tantalum (110) surface with a quarter of its top-layer atoms replaced by platinum | r2SCAN+rVV10 (remark: the added element's arrangement is assumed) | d-band center εd (top-layer Pt, vs. EF) -3.11 eV | d-band center εd (top-layer Ta, vs. EF) 1.01 eV
pseudomorphic platinum monolayer on ruthenium (0001) | r2SCAN+rVV10 (remark: the added element's arrangement is assumed) | d-band center εd (top-layer Pt, vs. EF) -2.79 eV